| formula | case | theory | remark | ionization energy (IE) on the side with the higher vacuum energy [eV] | IE (lower-E_vac face) [eV] | E_EA on the high-vacuum-level side of the film [eV] | electron affinity (EA) on the lower-vacuum-level side [eV] | theoretical energy gap (counting any surface states) [eV] |
|---|---|---|---|---|---|---|---|---|
| substrate-free Hf0.5Zr0.5O2 film with a thickness of 3 cation layers, cut parallel to the (110) plane of the polar Pca21 crystal | spontaneous polarization along c, Hf/Zr/Hf/Zr plane sequence, bare slab | one-shot HSE06 on r²SCAN+rVV10 orbitals and geometries | not checked against measurements; it may have no barrier to the lower form; only metastable; the k-mesh can miss a band edge | 5.91 | 5.88 | 1.60 | 1.57 | 4.3 |